First-principles data

* Zr2MoSi2 (P4/mbm): r2SCAN unscreened Drude plasma energy 2.55 eV, ħω of the lowest plasmon 18.88 eV, absorptance averaged over the solar spectrum in the opaque limit 45 %, visible light transmittance of a 10 nm film 21 %, width of the photon-energy range with hyperbolic dispersion 0.00 eV, ⟨ε<sub>2</sub>^inter⟩ (800–2500 nm) 37
* orthorhombic Au<sub>5</sub>Ba<sub>6</sub>Bi (Immm): r2SCAN unscreened Drude plasma energy 2.80 eV, minimum unscreened ħω_p over polarizations 2.39 eV, ħω of the lowest plasmon 8.92 eV, localized surface plasmon resonance quality factor −ε<sub>1</sub>/ε<sub>2</sub> at 633 nm 0.16, absorptance averaged over the solar spectrum in the opaque limit 52 %, visible light transmittance of a 10 nm film 45 %
* orthorhombic Co<sub>3</sub>Fe<sub>5</sub> (Cmmm): r2SCAN unscreened Drude plasma energy 6.12 eV, ħω of the lowest plasmon 6.96 eV, localized surface plasmon resonance quality factor −ε<sub>1</sub>/ε<sub>2</sub> at 633 nm 0.04, absorptance averaged over the solar spectrum in the opaque limit 38 %, visible light transmittance of a 10 nm film 24 %, width of the photon-energy range with hyperbolic dispersion 0.00 eV
* orthorhombic H<sub>3</sub>IrSc (Cmcm): r2SCAN unscreened Drude plasma energy 4.16 eV, minimum unscreened ħω_p over polarizations 1.01 eV, ħω of the lowest plasmon 9.29 eV, absorptance averaged over the solar spectrum in the opaque limit 55 %, visible light transmittance of a 10 nm film 49 %, width of the photon-energy range with hyperbolic dispersion 1.46 eV
* tetragonal Cu<sub>2</sub>TiZn (P4/mmm): r2SCAN unscreened Drude plasma energy 6.40 eV, minimum unscreened ħω_p over polarizations 5.62 eV, ħω of the lowest plasmon 13.90 eV, localized surface plasmon resonance quality factor −ε<sub>1</sub>/ε<sub>2</sub> at 633 nm 0.29, absorptance averaged over the solar spectrum in the opaque limit 36 %, visible light transmittance of a 10 nm film 37 %
* Sr2Pt3CuGa4 (P-4m2): r2SCAN unscreened Drude plasma energy 4.71 eV, minimum unscreened ħω_p over polarizations 3.36 eV, ħω of the lowest plasmon 12.60 eV, localized surface plasmon resonance quality factor −ε<sub>1</sub>/ε<sub>2</sub> at 633 nm 0.72, absorptance averaged over the solar spectrum in the opaque limit 32 %, visible light transmittance of a 10 nm film 32 %
* Chevrel-phase Mo<sub>6</sub>S<sub>8</sub>Sm: r2SCAN unscreened Drude plasma energy 1.45 eV, minimum unscreened ħω_p over polarizations 1.02 eV, ħω of the lowest plasmon 20.92 eV, absorptance averaged over the solar spectrum in the opaque limit 60 %, visible light transmittance of a 10 nm film 26 %, width of the photon-energy range with hyperbolic dispersion 0.00 eV
* tetragonal Al<sub>4</sub>PdZn (I4<sub>1</sub>/amd): r2SCAN unscreened Drude plasma energy 6.97 eV, minimum unscreened ħω_p over polarizations 6.86 eV, ħω of the lowest plasmon 15.73 eV, absorptance averaged over the solar spectrum in the opaque limit 32 %, visible light transmittance of a 10 nm film 32 %, width of the photon-energy range with hyperbolic dispersion 0.00 eV
* Zr3Ta3N (Fd-3m): r2SCAN unscreened Drude plasma energy 2.19 eV, ħω of the lowest plasmon 19.81 eV, localized surface plasmon resonance quality factor −ε<sub>1</sub>/ε<sub>2</sub> at 633 nm 0.08, absorptance averaged over the solar spectrum in the opaque limit 38 %, visible light transmittance of a 10 nm film 21 %, ⟨ε<sub>2</sub>^inter⟩ (800–2500 nm) 53
* monoclinic BiS<sub>4</sub>Y<sub>5</sub> (C2/m): r2SCAN unscreened Drude plasma energy 3.81 eV, minimum unscreened ħω_p over polarizations 2.95 eV, ħω of the lowest plasmon 17.12 eV, localized surface plasmon resonance quality factor −ε<sub>1</sub>/ε<sub>2</sub> at 633 nm 0.51, absorptance averaged over the solar spectrum in the opaque limit 45 %, visible light transmittance of a 10 nm film 67 %
* PdPt2Cu (P4/mmm): r2SCAN unscreened Drude plasma energy 6.89 eV, minimum unscreened ħω_p over polarizations 6.11 eV, ħω of the lowest plasmon 21.58 eV, localized surface plasmon resonance quality factor −ε<sub>1</sub>/ε<sub>2</sub> at 633 nm 0.87, absorptance averaged over the solar spectrum in the opaque limit 25 %, visible light transmittance of a 10 nm film 21 %
* Ti3PtN (R-3c): r2SCAN unscreened Drude plasma energy 2.20 eV, minimum unscreened ħω_p over polarizations 2.04 eV, ħω of the lowest plasmon 13.72 eV, absorptance averaged over the solar spectrum in the opaque limit 46 %, visible light transmittance of a 10 nm film 25 %, width of the photon-energy range with hyperbolic dispersion 0.00 eV